Computed values

Q: What does r²SCAN+rVV10 give for a free-standing ZrO2 slab (parent phase: monoclinic P21/c, orientation: (010), cation layers: 6) (27 Å² surface cell, 1 × (one O swapped for 2 Cl) on each of the top and bottom faces) (remark: not checked against measurements)?
A: The surface stress along the cell's 5.13 Å edge (positive if tensile) is -3.43 N/m, the surface stress perpendicular to the cell's 5.13 Å edge (positive if tensile) is -2.37 N/m and the magnitude of the shear surface stress along the cell's 5.13 Å edge is 0.87 N/m.